{"compound": "Sc2Be3P4", "space_group": "P63mc", "method": "DFT-r2SCAN", "density [g/cm³]": 2.85, "cohesive energy [eV/atom]": 4.59, "states at Fermi level [per eV per atom]": 0.141}
{"compound": "L12 Pt3Sn", "space_group": "Pm-3m", "method": "DFT-r2SCAN", "density [g/cm³]": 17.92, "cohesive energy [eV/atom]": 5.47, "states at Fermi level [per eV per atom]": 0.30}
{"compound": "In5Sb", "space_group": "P6/mmm", "method": "r2SCAN+rVV10", "density [g/cm³]": 7.23, "cohesive energy [eV/atom]": 2.66, "states at Fermi level [per eV per atom]": 0.554}
{"compound": "rutile TaO2", "method": "optB86b-vdW", "density [g/cm³]": 9.98, "energy above competing phases [meV/atom]": 57, "states at Fermi level [per eV per atom]": 0.42, "experimental value": "density = 10 g/cm³ (tetragonal, 298 K)"}
{"compound": "Hg2Mo2O7", "space_group": "P-1", "method": "DFT-r2SCAN", "density [g/cm³]": 6.32, "energy above competing phases [meV/atom]": 41, "cohesive energy [eV/atom]": 4.51}
{"compound": "Nb6PtCu", "space_group": "Pm-3", "method": "DFT-r2SCAN", "density [g/cm³]": 9.98, "cohesive energy [eV/atom]": 6.23, "states at Fermi level [per eV per atom]": 1.19}
{"compound": "La2Cl3", "space_group": "I4/mmm", "method": "r2SCAN+rVV10", "density [g/cm³]": 5.23, "cohesive energy [eV/atom]": 4.67, "states at Fermi level [per eV per atom]": 0.335}
{"compound": "Na2InSn", "space_group": "P-3m1", "method": "r2SCAN+rVV10", "density [g/cm³]": 4.31, "energy above competing phases [meV/atom]": 7, "cohesive energy [eV/atom]": 2.35, "states at Fermi level [per eV per atom]": 0.10}
{"compound": "LuMgIn2", "space_group": "P4/mmm", "method": "DFT-r2SCAN", "density [g/cm³]": 7.76, "energy above competing phases [meV/atom]": -42, "cohesive energy [eV/atom]": 3.14, "states at Fermi level [per eV per atom]": 0.28}
{"compound": "LaPt3B", "space_group": "P4mm", "method": "DFT-r2SCAN", "density [g/cm³]": 14.55, "energy above competing phases [meV/atom]": -46, "cohesive energy [eV/atom]": 6.41, "states at Fermi level [per eV per atom]": 0.11}
{"compound": "Ac2Ir2I", "space_group": "P63/mmc", "method": "r2SCAN+rVV10", "density [g/cm³]": 10.41, "energy above competing phases [meV/atom]": -30, "cohesive energy [eV/atom]": 5.93, "states at Fermi level [per eV per atom]": 0.80}
{"compound": "CaI2·H2O", "space_group": "Imm2", "method": "r2SCAN+rVV10", "density [g/cm³]": 4.01, "energy above competing phases [meV/atom]": 29, "cohesive energy [eV/atom]": 3.56}
{"compound": "Nb2Si", "space_group": "I4/mcm", "method": "DFT-PBE", "density [g/cm³]": 7.21, "energy above competing phases [meV/atom]": 23, "cohesive energy [eV/atom]": 6.77, "states at Fermi level [per eV per atom]": 0.67}
{"compound": "LaZnSbO", "space_group": "P4/nmm", "method": "DFT-r2SCAN", "density [g/cm³]": 6.62, "energy above competing phases [meV/atom]": -67, "cohesive energy [eV/atom]": 4.63}
{"compound": "half-Heusler HfIrAs", "method": "DFT-r2SCAN", "density [g/cm³]": 13.05, "energy above competing phases [meV/atom]": -50, "cohesive energy [eV/atom]": 6.45, "states at Fermi level [per eV per atom]": 0.01}
{"compound": "post-perovskite CaIrO3", "method": "r2SCAN+rVV10", "density [g/cm³]": 8.33, "energy above competing phases [meV/atom]": -10, "cohesive energy [eV/atom]": 5.62, "states at Fermi level [per eV per atom]": 0.24}
{"compound": "LuZnAlH", "space_group": "P4/nmm", "method": "DFT-r2SCAN", "density [g/cm³]": 7.79, "cohesive energy [eV/atom]": 3.44, "states at Fermi level [per eV per atom]": 0.213}
{"compound": "1T'-TaTe2", "space_group": "C2/m", "method": "optB86b-vdW", "density [g/cm³]": 9.17, "energy above competing phases [meV/atom]": -40, "states at Fermi level [per eV per atom]": 0.36, "experimental value": "density = 9.4 g/cm³"}
{"compound": "kyawthuite (BiSbO4)", "space_group": "C2/c", "method": "DFT-r2SCAN", "density [g/cm³]": 8.31, "energy above competing phases [meV/atom]": -73, "cohesive energy [eV/atom]": 4.21}
{"compound": "C54-TiSi2", "method": "rev-vdW-DF2", "density [g/cm³]": 4.08, "energy above competing phases [meV/atom]": 13, "states at Fermi level [per eV per atom]": 0.39, "experimental value": "density = 4.15 g/cm³ (orthorhombic, theoretical density)"}
{"compound": "HoBiCd2O6", "space_group": "R3", "method": "DFT-r2SCAN", "density [g/cm³]": 8.34, "energy above competing phases [meV/atom]": -1}
{"compound": "PbSnS2", "space_group": "R3m", "method": "r2SCAN+rVV10", "density [g/cm³]": 6.41, "energy above competing phases [meV/atom]": 54, "cohesive energy [eV/atom]": 3.72, "experimental value": "PbSnS2 (teallite, GeS type, Pnma): density = 6.501 g/cm³ (298 K, X-ray diffraction)"}
{"compound": "CaLuRhPt", "space_group": "F-43m", "method": "DFT-r2SCAN", "density [g/cm³]": 10.98, "cohesive energy [eV/atom]": 5.28, "states at Fermi level [per eV per atom]": 0.41}
{"compound": "rock salt ScAs", "space_group": "Fm-3m", "method": "r2SCAN+rVV10", "density [g/cm³]": 4.90, "energy above competing phases [meV/atom]": -405, "cohesive energy [eV/atom]": 5.25, "states at Fermi level [per eV per atom]": 0.11, "experimental value": "cohesive energy = 945 kJ/mol (heats of formation)"}